DFT results

r2SCAN+rVV10 gives an O vacancy with added 2 F near the interface of amorphous HfO2 on monolayer WSe2 (2.0 Å deep in a-HfO<sub>2</sub>, measured from interface 1) (remark: one site in one model; the defect moves or rebonds away from this site; includes a wider rearrangement of the stack; a lower structure may be missing; not checked against measurements) a binding energy (positive if bound) relative to 2 separate atoms of interstitial F 5.5 Å into the amorphous HfO2 (Fermi level at the VBM of monolayer WSe2) of 3.72 eV, a binding energy (positive if bound) relative to 2 separate atoms of interstitial F 5.5 Å into the amorphous HfO2 (Fermi level at mid-gap of monolayer WSe2) of 3.72 eV and a binding energy (positive if bound) relative to 2 separate atoms of interstitial F 5.5 Å into the amorphous HfO2 (Fermi level at the CBM of monolayer WSe2) of 3.72 eV.